{"compound": "rhombohedral gallium(II) sulfide", "space_group": "R3m", "method": "r²SCAN+D3(BJ)", "remark": "doubtful: it includes the strain energy of another functional's geometry", "formation energy [eV per atom]": -0.84, "expt.": "GaS (P63/mmc): formation enthalpy -50 kcal/mol, or -1.08 eV/atom (298 K)"}
{"compound": "(1 1 0) tetragonal RbKBrI surface", "space_group": "P4/mmm", "system": "10.6 Å thick film", "method": "PBE", "ionization energy [eV]": 5.74}